Simulation summary

r2SCAN+rVV10 run on C9H14ClNO4 (space group P-1) finished: ΔE(VB1–VB2) = 0.00 eV
r2SCAN+rVV10 run on C18H14CuN8 (space group P-1) finished: conduction-band effective mass = 50.00 m_e
DFT (r2SCAN) run on CaNiRuAs2 (space group I-4m2) finished: real relative permittivity (n² − k²) at 633 nm = -0.18, imaginary part of the relative permittivity at 633 nm = 15
DFT (r2SCAN) run on LiSrRhH6 (space group F-43m) finished: ΔE_hull = 0.0 meV/atom, cohesive energy = 3.10 eV/atom, density = 3.48 g/cm³
GW (G₀W₀@r2SCAN) run on wurtzite zinc(II) selenide finished: theoretical band gap E_g = 2.8 eV; vs experimental value: band gap = 2.8 eV (wurtzite, 0 K, direct)
DFT (r2SCAN) run on VRhAu (space group Cmcm) finished: imaginary dielectric function ε_2 (interband only) at 0.5 eV = 57, imaginary dielectric function ε_2 (interband only) at 0.75 eV = 40, imaginary dielectric function ε_2 (interband only) at 1 eV = 31, imaginary dielectric function ε_2 (interband only) at 1.25 eV = 33, imaginary dielectric function ε_2 (interband only) at 1.5 eV = 40, imaginary dielectric function ε_2 (interband only) at 2 eV = 36
DFT (r2SCAN) run on La4Ni3Ir (space group Pmm2) finished: elastic stiffness C11 = 98.1 GPa, elastic stiffness C12 = 57.0 GPa, elastic stiffness C13 = 46.6 GPa, elastic stiffness C22 = 84.0 GPa, elastic stiffness C23 = 63.6 GPa, elastic stiffness C33 = 67.7 GPa
DFT (r2SCAN) run on Sr3Ir2In3 (space group Cmcm) finished: average Bader volume of Sr = 20.9 Å3, average Bader volume of Ir = 32.9 Å3, average Bader volume of In = 29.9 Å3